DFT results

Formula  Case  Theory  Remark  ΔE‡ relative to the separated reactants [eV]  Activation energy from the adsorbed state [eV]  E(adsorbed products) − E(separated reactants) [eV]  Reaction energy between isolated reactants and isolated products [eV]
methylated amorphous SiO2 with 2.8 Si-CH3/nm² and 1.4 OH/nm² (model of SiOCH)  reaction O-H* + Ta(NtBu)(NMe2)3 → O-Ta(NtBu)(NMe2)2* + HNMe2 (Ta(NtBu)(NMe2)3 = (tert-butylimido)tris(dimethylamido)tantalum) at a full inhibitor layer of (dimethylamino)trimethylsilane (bound by SiMe3(NMe2) + H* → SiC3H9* + C2H7N; 0.7 per nm²), 1.45 nm² cell  ωB97M-V//r2SCAN+rVV10  not checked against measurements; one patch of a glass that a learned potential made; the slab may have a lower form  -0.35  0.72  -1.53  -0.89